Simulation summary

HSE06@PBE gives a two-dimensional crystal of ordered W0.5Mo0.5Se2 (uniaxial strain of -0.75% in the sheet plane, transverse to the shortest primitive vector) an electron affinity (EA) of 3.26 eV.
r2SCAN+D3(BJ) gives a two-dimensional crystal of SSeSn (+1.5% in-plane biaxial strain) (remark: doubtful) an electron affinity (EA) of 5.12 eV.